DFT results

compound & symmetry & functional & electron mass (in the ab plane) [m_e] & electron mass (along c) [m_e] \\
\hline
Bi$_3$LuO$_6$ & #148 & r²SCAN & 0.93 & 2.4 \\